G0W0 from r²SCAN (with r²SCAN's spin-orbit coupling added) predicts that InS (I4/mmm) has a calculated minimum direct band gap (G0W0+SOC) of 1.66 eV and a calculated Eg,dir − Eg (G0W0+SOC) of 0.95 eV.
DFT (r2SCAN) gives Al31AgO48 (R3) a bulk modulus B of 252 GPa.
DFT (r2SCAN) predicts that the (100) surface of NiIr8 (I4/mmm) (no spin) has a work function Φ of 5.10 eV.
hybrid DFT (HSE06) predicts that BiGeTe3 (P-31m) has a calculated energy gap of 1.09 eV.
r²SCAN+rVV10 gives Ga2TeS2 (I41md) a ΔHf of -0.69 eV per atom.
r²SCAN+rVV10 predicts that BiLaOS2 (P21/m) has a density of 6.22 g cm⁻³, a formation energy with respect to competing phases of -6 meV/atom and a cohesive energy (E_coh) of 5.14 eV per atom.
r²SCAN+rVV10 gives a (101)-oriented surface of BaTeS3 (Pnma) a surface formation energy of 0.39 J m⁻².
r²SCAN+rVV10 predicts that KGe2N3 (Cmc21) has an elastic shear modulus of 88 GPa and an E of 224 GPa.
DFT (r2SCAN) gives a dilute Re solute in δ′-NbN (P63/mmc) a ΔH_sol(Re on Nb site) of 2.21 eV, a heat of solution of rhenium on the niobium sublattice at the solubility limit of 2.21 eV, a volume change per Re atom substituting for Nb of -1.5 Å^3 and a Re_Nb–vacancy binding energy of 0.24 eV.
r²SCAN+rVV10 gives CuBa4 (C2/m) an average volume per atom of 53.6 A^3/atom.
band alignment in G0W0 (on r²SCAN's bands) gives a (110)-oriented surface of cristobalite-like GeSe2 (I-42d) an ionization energy (G0W0) of 6.94 eV and a one-shot GW electron affinity at the most stable facet of 4.17 eV.
the study of a defect (r²SCAN+rVV10, against HSE06's band edges) predicts that the Zn_{i} defect in Bi4As2S3 (P-3m1) has a defect formation energy at mid-gap under the most favorable growth conditions of 0.02 eV and an interstitial E_f at EF = Eg/2 (elemental chemical potential) of -1.17 eV.
DD-r²SCANH with spin-orbit coupling predicts that ZnBaOTe (P63mc) has a lowest direct band-to-band transition energy minus band gap in DD-r2SCANH of 0.00 eV.
r²SCAN+rVV10 predicts that Hf3ScS6 (C2/m) has an elastic shear modulus of 56 GPa and an E of 139 GPa.
a search for surface states (r²SCAN) gives LuAlO3 (Pnma) (face: (1 2 1)) a calculated energy gap at the crystal face of 4.32 eV.
the study of a defect in HSE06 (with r²SCAN+rVV10's lattice and size correction) predicts that Ti on Bi's site in BiInTe3 (P21/m) has an EC − ED (HSE06) of 0.31 eV and a min(ET − EV, EC − ET) for the deepest defect level in HSE06 of 0.31 eV.
the study of adsorption in HSE06 (starting from r²SCAN's structures) gives a (210)-oriented surface of Ag2BaTe2 (Pnma) a CO adsorption energy (HSE06) of -0.25 eV.
r²SCANh predicts that Mg4VO5 (I4/m) has an average volume per atom of 9.4 A^3/atom.
r²SCAN+rVV10 gives TlNaTe (Pnma) an elastic shear modulus of 12 GPa and an E of 31 GPa.
hybrid DFT (HSE06) gives W12Al7PtO48 (P1) a calculated Eg (direct) of 2.46 eV.
DFT (r2SCAN) gives GaNb7 (Im-3m) a magnetization M of 0.00 μB per atom.
r²SCAN+U gives In7Cu16SbO32 (C2) a calculated energy gap of 0.53 eV.
DFT (r2SCAN) predicts that defect chalcopyrite Al2CdTe4 has an average volume per atom of 33.1 A^3/atom.
r²SCAN+rVV10 gives a (01-12)-oriented surface of Bi2Au2SrBa (P-3m1) a work function Φ of 3.61 eV.